Q: What does LDA give for tetragonal HZO (P-4m2) (+0.8% biaxial strain in the (001) plane)?
A: The electron band mass is 0.81 m_e.

Q: What does rigid-ion Morse (force field) give for Ba2ZrTiO6 (P4/mmm) (-0.5% biaxial strain in the (110) plane)?
A: The strain energy per atom is 0.650 meV atom⁻¹ and the mean biaxial stress (tension positive) is -1.530 GPa.